| formula | case | theory | remark | ²⁷Al isotropic hyperfine coupling constant [MHz] | ²⁷Al anisotropic hyperfine constant b (A∥ = a + 2b) [MHz] |
|---|---|---|---|---|---|
| aluminium nitride | carbon substitutional on nitrogen next to a carbon substitutional on nitrogen, charge -1, spin 1/2, about Cs symmetry, nucleus: Al with 3 N at 1.90 to 1.91 Å and 1 C at 1.96 Å, 4.71 Å from the atom with the most spin | PBEsol on HSE06 geometries | the isotropic part lacks core polarization | 61.9 | 9.75 |
| corundum (aluminum(III) oxide) | zinc substitutional on aluminum next to a nitrogen substitutional on oxygen, charge 0, spin 1, about C1 symmetry, nucleus: Al with 5 O at 1.84 to 1.96 Å and 1 N at 1.94 Å, 1.94 Å from the atom with the most spin | DD-PBE0 on HSE06 geometries | the isotropic part lacks core polarization | -13.6 | 2.40 |